DFT results

CuSc3Mg2 [P4/mmm], Pb substitutional on Mg, substituted fraction x = 1/8 | r2SCAN+SOC (remark: doubtful: it includes the strain energy of another functional's geometry) | substitution energy -1.28 eV
Mg2HgZn2Se5 [I-4m2], As substituting for Se (next to 4 Mg), 1 in 25 | DFT-r2SCAN | substitution energy 3.18 eV
Y2HfN3 [P-3m1], Zr substituting for Hf, 1 in 4 | DFT-HSE06 | substitution energy -0.04 eV
MoW3SSe7 [Pm], Bi substitutional on Se (site 6 of 7), substituted fraction x = 1/14 | MS1 (remark: doubtful: it includes the strain energy of another functional's geometry) | substitution energy 2.21 eV